Calculated properties

Within binary-encounter-Bethe (BEB) theory on Hartree-Fock orbitals with an ωB97M-V threshold, gaseous TaH2 (name: tantalum dihydride) (remark: not checked against measurements; Hartree-Fock's electronic state may differ from DFT's; a ground state's spin is unsure) is found to have a maximum total electron-impact ionization cross section of 7.20 Å² and an electron energy at the peak of the ionisation cross section of 55 eV.
pseudomorphic Ru/Pd(111) (2 ML film) was studied in r²SCAN+rVV10 (remark: the program warned about an electronic state; the slab's magnetism may be an artefact), where its WF equals 4.96 eV, its minimum interatomic distance between the first monolayer and substrate Pd equals 2.71 angstrom, its average Bader charge of the first-layer atoms equals 0.15 e, its size of the outermost atomic layer's Hirshfeld spin moment, per atom equals 0.03 Bohr magnetons and its d-band center of the top layer relative to the Fermi level equals -1.68 eV.
Within harmonic transition-state theory on RPBE//rev-vdW-DF2, the reaction N(CH3)2* + O* → CH3NCH2* + OH* on Ru(0001) is found to have a log₁₀(k_1/s⁻¹), forward step, per site with θ = 1 for each adsorbed reactant, T = 200 °C of -1.4, a log₁₀(k_1/s⁻¹), forward step, per site with θ = 1 for each adsorbed reactant, T = 300 °C of 1.1, a log₁₀(k_1/s⁻¹), forward step, per site with θ = 1 for each adsorbed reactant, T = 400 °C of 2.8 and a log10 of the reverse rate constant in s⁻¹ at 300 °C, per site at unit coverages of 4.0.
The etch step (*O)SiF3 + CF4(g) → *OCF3 + SiF4(g) (CF4 breaking the last Si-O back bond; once the site has reacted with 1 HF) on amorphous SiO2 with a surface F coverage of 4.1 nm⁻² (at the Si atom initially coordinated to three F at 1.56, 1.57 and 1.57 Å and one O at 1.61 Å, breaking the 1.61 Å bond, 1.45 nm² supercell) was studied in HSE06-D3(BJ)//r²SCAN+rVV10 (remark: one edge is a state of the slab's back; one patch of a glass that a learned potential made; one site of one small amorphous model; the surface is metastable, as it has a lower form), where its slab LUMO energy vs. vacuum after reaction, with any gas-phase product removed equals -2.20 eV.
Within r2SCAN, O vacancy in amorphous In–Ga–Zn–O with a cation ratio In:Ga:Zn of 4:2:3 (average for O sites with 1 In, 2 Ga and 1 Zn nearest neighbors) (remark: a learned potential made the glass; not checked against measurements) is found to have an energy relative to the average O site, charge +2 of 0.05 eV.
Ca and Ti co-doped wurtzite AlN (16.7% and 16.7% of cation sites, respectively) ((0001) film, equibiaxial strain -2%, one SQS realization (Al32Ca8Ti8N48), single polarization domain) was studied in PBEsol (remark: not checked against measurements), where its elastic constant C11 equals 287 GPa, its elastic constant C12 equals 144 GPa, its elastic constant C13 equals 119 GPa, its elastic constant C33 equals 263 GPa and its elastic constant C44 equals 68 GPa.
Interstitial H in zinc-blende BP (F-43m) (charge +1) was studied in r2SCAN (remark: rough, as an atom is too loosely held to be harmonic; its structure depends on the supercell's size), where its on-site force constant of H along the softest direction equals 0.3 eV/Å², its middle eigenvalue of the on-site force-constant matrix of H equals 3.4 eV/Å² and its H self-force constant along the stiffest principal axis equals 20.6 eV/Å².
the MoOF/Mo(111) adsorption system was studied in detailed balance with unit sticking on rev-vdW-DF2 (remark: this method missed its lab check on binding energies), where its log10 of the desorption rate constant in s⁻¹ at 200 °C equals -50.7, its log10 of the desorption rate constant in s⁻¹ at 300 °C equals -38.6 and its log10 of the desorption rate constant in s⁻¹ at 400 °C equals -30.2.
Within LAK on r²SCAN geometries, an O atom (bonded to 1 In, 1 Ga and 1 Zn; 3.36 Å from the defect) at interstitial H (charge -1; as H on metal; nearest metals Zn at 1.8 Å, In at 1.8 Å, Ga at 2.6 Å, Zn at 2.9 Å and Zn at 3.0 Å) in amorphous phase of In-Ga-Zn-O with 1:3:2 cation stoichiometry (remark: such values missed their lab check; a learned potential made the glass; usually not the lowest form at this charge) is found to have a ¹⁷O quadrupole coupling C_Q (eQV_zz/h) of 5.27 MHz.
Within transition-state theory on optB88-vdW//r²SCAN+rVV10, RuO4 adsorbed on a full inhibitor layer of trichloro(propyl)silane (bound by Si(nPr)Cl3 → SiC3H7Cl2* + Cl*; 2.0 per nm²), less one molecule per cell, on Cu (111), bare (1.48 nm² supercell) (remark: not checked against measurements; with estimated vibrations) is found to have an Arrhenius activation energy of molecular desorption at 250 °C of 2.73 eV, a log10 of the rate constant for non-dissociative desorption in s⁻¹ at 150 °C of -15.5, a log10 of the rate constant for non-dissociative desorption in s⁻¹ at 250 °C of -9.2 and a log10 of the rate constant for non-dissociative desorption in s⁻¹ at 350 °C of -5.0.
the addition VOCl3(g) + H2O(g) → V(OH)2Cl3(g) was studied in PBE0-D3(BJ)//ωB97X-D3(BJ) (remark: not checked against measurements), where its H(TS) − H(separated reactants) at 298 K on the singlet (S = 0) surface equals 123.8 kJ/mol.
Ru in an interstitial position in InP was studied in r²SCAN+rVV10, where its Q_Bader(Ru), q = 0 equals -0.12 e.